Computed values

As2S3 (2L)
functional: r2SCAN+rVV10
kn: 56.5 GPa/nm
interfacial shear stiffness: 15.7 GPa/nm
interlayer gap between outermost atomic planes: 2.13 Å